Simulation summary

densified amorphous SiO2, one NH3 molecule, at one cell's bottleneck, in a ring of 8 Si and 8 O atoms, centred 1.74 Å from the nearest atom of the undisturbed glass, closest contact H to O 1.82 Å, at the transition state by r2SCAN+rVV10 (remark: the glass is a bond-switching model; one of the path's saddles is unconfirmed, so the barrier may be too low; a lower path may be missing) → highest harmonic normal-mode frequency of the gas species with the glass network fixed 3550 cm^-1, 2nd largest harmonic wavenumber of the guest species with the host immobilized 3480 cm^-1, 3rd highest harmonic eigenfrequency of the guest with the glass immobilised 3400 cm^-1, 4th highest harmonic vibrational wavenumber of the guest in the rigid glass 1630 cm^-1, 5th highest harmonic vibrational wavenumber of the guest in the rigid glass 1610 cm^-1, 6th highest harmonic vibrational wavenumber of the guest in the rigid glass 1370 cm^-1